Simulation summary

crystal  system  theory  remark  isotropic ²⁷Al hyperfine coupling a [MHz]  axial ²⁷Al hyperfine coupling b (A∥ = a + 2b) [MHz]
α-aluminum(III) oxide  Ca-Hf pair (Ca_Al–Hf_Al), charge -1, spin 1/2, about C3 symmetry, nucleus: Al with 6 O at 1.85 to 1.98 Å, 5.12 Å from the atom with the most spin, mean of 3 alike  PBEsol on HSE06 geometries  the isotropic part lacks core polarization  7.30  0.21
AlN (aluminium nitride)  B-Li pair (B_Al–Li_Al), charge -1, spin 1/2, about C1 symmetry, nucleus: Al with 4 N at 1.86 to 1.96 Å, 1.96 Å from the atom with the most spin  r2SCAN on HSE06 geometries  the isotropic part lacks core polarization  -24.2  0.84